First-principles data

Compound  Symmetry  System  Method  Remark  Result
CsCl-type ScPt (110)  -  13.8-Å-thick slab  PBEsol  -  density of states within about 0.2 eV of the Fermi level 0.618 states/eV per atom
Ti3PN (110)  Cmcm, No. 63  6.0-Å-thick slab  LDA  -  density of states within about 0.2 eV of the Fermi level 0.902 states/eV per atom
BaSr2Zn (110)  P4mm, No. 99  8.5-Å-thick slab  r2SCAN+SOC  doubtful  density of states within about 0.2 eV of the Fermi level 1.324 states/eV per atom
MoPt2Ag  P4/mmm  (110) surface, 7.9 Å film  r2SCAN+SOC  -  density of states within about 0.2 eV of the Fermi level 0.680 states/eV per atom
LiNi2Si  -  (110) thin film, ~10 Å thick, outermost Li replaced by Cu  r2SCAN  -  density of states within about 0.2 eV of the Fermi level 0.518 states/eV per atom
CrGe  -  (10-10) thin film, ~12 Å thick, outermost Ge replaced by Sn  r2SCAN  doubtful  density of states within about 0.2 eV of the Fermi level 0.679 states/eV per atom; spin polarisation near the Fermi level 14.05 %; largest spin moment on one atom 2.401 μB
Sc2Rh6B (111)  Fm-3m, No. 225  18.3-Å-thick slab  MS1  -  density of states within about 0.2 eV of the Fermi level 0.721 states/eV per atom
MnP-type PtGe  -  -  WC  -  density of states within about 0.2 eV of the Fermi level 0.254 states/eV per atom